Calculated properties

When the gas-phase reaction CrCp2 + NH3 → CrCp(NH2) + CpH is calculated with transition-state theory on CCSD(T)//PBE0-D3(BJ) (remark: not checked against measurements; a ground state's spin is unsure; the program warned about an electronic state; the products need a change of spin; the barrier from the reactants' complex may be much higher), the log10 of the pseudo-first-order rate constant in s⁻¹ at 100 Pa of co-reactant and 200 °C is -17.3, the log10 of the pseudo-first-order rate constant in s⁻¹ at 100 Pa of co-reactant and 300 °C is -13.8 and the log10 of the pseudo-first-order rate constant in s⁻¹ at 100 Pa of co-reactant and 400 °C is -11.3.